Within vdW-DF2, KGaGeO<sub>4</sub> (C2, No. 5) (remark: doubtful: it includes the strain energy of another functional's geometry) is found to have an energy measured from that of the I-4 ordering with an unlike-pair fraction of 100% of 24.37 meV/atom. Within PET-MAD-S 1.6 (machine-learned potential), tantalum carbide (P6<sub>3</sub>/mmc, No. 194) (wurtzite-type initial configuration) is found to have an elastic Debye temperature θ<sub>D</sub> of 418.4 K. Experiment gives TaC (Fm-3m) a Debye temperature of 616 K (calorimetric, per gram-atom basis, average or preferred value, low-temperature heat capacity). Within HSE06, ordered MgGa<sub>0.5</sub>Al<sub>1.5</sub>O<sub>4</sub> (R3m, No. 160) (-1.2% (10-10) biaxial strain) is found to have an electron effective mass of 0.37 m0. Within MACE-MPA-0 (machine-learned potential), In<sub>3</sub>BP<sub>3</sub>As (P3m1, No. 156) is found to have a volume of 23.8 A^3/atom.